## BiSb3Te6, sheet, +2% biaxial strain in its plane
PBE results
hole mass (harmonic mean over directions): 0.533 m_e
energy relative to the unstrained cell: 5.109 meV/atom
mean in-plane stress, positive in tension: 1.319 N/m

## YGaAl2N4 [No. 111], uniaxial strain ε = +0.5% along [001]
HSE06@PBE results
theoretical smallest direct gap: 3.791 eV

## Ba2TiSnO6 [No. 123]
PBE results
theoretical smallest direct gap: 2.084 eV

## NbMoN2 [No. 187], P = 5 GPa
PBEsol results
change in volume: -1.391 %